Bi16HfO40S7 (P1, No. 1), (01-1) surface plane by r2SCAN → specific surface energy 0.5 J/m²